AuI (aurous iodide) (space group P4₂/ncm, no. 138) by HSE06 -> computed energy gap 2.37 eV
rhombohedral sodium metaniobate (space group R3c, no. 161) by HSE06 -> computed energy gap 4.29 eV [expt.: NaNbO3 (Pbcm): band gap = 3.4 eV (approximate typical value)]